OH-terminated α-cristobalite SiO2(101) bearing 4.9 single Si–OH groups per square nanometer, C atom (in C8H20HfN2; bonded to 2 H, N and C; C-N 1.45 Å, C-C 1.53 Å) of the adsorbed product of the step O-Hf(NEt2)3* + H → O-Hf(NEt2)2* + HNEt2 (earlier: Hf(NEt2)4 binds at O-H and loses NEt2 as HNEt2), coverage 0.61 × 10¹⁴ cm⁻²; PBEsol ΔSCF on r2SCAN+rVV10 geometries (remark: not checked against measurements; the product may have lower forms); core-level C 1s binding-energy shift (relative to C bonded to 2 H, N and C in gaseous Hf(NEt2)4, a mean over 8 such atoms) 0.35 eV
OH-terminated m-HfO2(-111) (terminal OH: 2.3 nm⁻², bridging OH: 2.3 nm⁻²), C atom (in C2H7HfNO; bonded to 3 H and N; one of 2 alike) of the adsorbed product of the step (O)2Hf(NMe2)2* + H2O → (O)2Hf(NMe2)(OH)* + HNMe2 (earlier: Hf(NMe2)4 binds at O-H and loses NMe2 as HNMe2, then the grafted group loses NMe2 as HNMe2 to another O-H), coverage 0.76 × 10¹⁴ cm⁻²; HSE06 ΔSCF on r2SCAN+rVV10 geometries (remark: not checked against measurements; the product may have lower forms); C 1s core-level shift (CLS) vs. C bonded to 3 H and N in gas-phase TDMAH, averaged over 8 such atoms -0.39 eV
AlN (10-10) face with all top aluminum sites singly occupied by NH2 and all top nitrogen sites singly occupied by hydrogen, C atom (in C3H10AlN2O; bonded to H, O and 2 C) of the adsorbed product of the step N-AlMe(OiPr)* + N2H4 → N-Al(OiPr)(NHNH2)* + CH4 (earlier: AlMe2(OiPr) monomer binds at N-H and loses Me as CH4), coverage 1.08 × 10¹⁴ cm⁻²; PBEsol ΔSCF on r2SCAN+rVV10 geometries (remark: not checked against measurements; the product may have lower forms); C 1s BE shift from gas-phase DMAI (reference atom: C bonded to H, O and 2 C) -1.06 eV
(001)-oriented anatase TiO2 after surface hydroxylation (4.7 × 10¹⁴ terminal OH groups/cm²), C atom (in C8H20N2Ti; bonded to 2 H, N and C; one of 4 alike) of the adsorbed product of the step O-H* + O-Ti(NEt2)3* → (O)2Ti(NEt2)2* + HNEt2 (earlier: Ti(NEt2)4 binds at O-H and loses NEt2 as HNEt2), coverage 0.78 × 10¹⁴ cm⁻²; PBEsol ΔSCF on r2SCAN+rVV10 geometries (remark: not checked against measurements; the real surface's full reconstruction is left out; the product may have lower forms); core-level C 1s binding-energy shift (relative to C bonded to 2 H, N and C in gaseous Ti(NEt2)4) 0.32 eV